Computed values

Compound & Case & Theory & Remark & ⟨ε∞⟩ \\
\hline
polar orthorhombic (Pca21) Hf0.5Zr0.5O2 with Sr on 6.25% of the cation sites and W on 6.25% of the cation sites & stress-free, one quasi-random Hf14Zr14Sr2W2O64 cell & DFT-PBEsol & not checked against measurements & 5.41 \\
monoclinic (P21/c) Hf0.5Zr0.5O2 with Sc on 6.25% of the cation sites and H on 3.12% of the anion sites & stress-free, one quasi-random Hf15Zr15Sc2O62H2 cell & DFT-PBEsol & not checked against measurements & 5.12 \\